rutile GeO₂, B dopant on an O site / HSE06 / displacement of B from the lattice site in charge state +3 1.75 Å